Calculated properties

At the HSE06 hybrid DFT level, a substitutional Sb at a Si dangling-bond site with two C and one N back bonds near the nitrided SiO2/4H-SiC(11-20) interface (0.7 Å into the 4H-SiC from interface 1) (remark: one site in one model; one charge is only metastable; this method missed its lab check) shows a (0/-1) charge transition level above the VBM of 4H-SiC of 3.88 eV.
At the HSE06 hybrid DFT level, V_O+H near the 4H-SiC(0001)/Al2O3 interface (0.8 Å into the amorphous Al2O3 from interface 1, the Si face, (0001), of 4H-SiC against Al2O3) (remark: one site in one model; the glass itself may hold the carrier; includes a wider rearrangement of the stack; this method missed its lab check) shows a (+1/-1) charge transition level above the VBM of 4H-SiC of 2.82 eV.